Simulation summary

Calculations on cleavage along a (111) plane doped with Zn at Ir sites in cubic iridium (Ir) (Fm-3m) (Zn coverage 3.91 atoms nm⁻² or 1 per 4 primitive 1×1 cells, no net cell charge, cleavage through a 2.22 Å interlayer gap) with r²SCAN (remark: not checked against measurements) yield a relaxed work of separation W_sep (both surfaces combined) of 4.88 J/m^2.

With r²SCAN, we obtain for cleavage through a sheet of Mn on Cu sites in the (111) plane of Cu (Fm-3m) (6.03 Mn per nm² or 1 per 3 primitive cells of the plane, neutral cell, cut between atomic planes 2.06 Å apart) (remark: not checked against measurements) a relaxed work of separation W_sep (both surfaces combined) of 3.02 J/m^2.